Simulation summary

We ran PBE+D3(BJ) on an ultrathin sheet of HfSnS4 (C2/m) (2 layers) and found that its energy of cleavage is 0.4 J m⁻².